{"compound": "amorphous Si3N4 with 4.3×10¹⁴ cm⁻² NH2 and 4.3×10¹⁴ cm⁻² NH", "system": "reaction Mo(CO)6 → Mo(CO)5* + CO, cell footprint 1.16 nm²", "method": "r2SCAN+rVV10", "remark": "one patch of a glass that a learned potential made; the slab has a lower form", "transition-state Bader charge of the reacting N atom [e]": -1.53, "transition-state Bader charge of the reacting Mo atom [e]": 1.47, "transition-state Bader charge of the reacting C atom [e]": 1.11}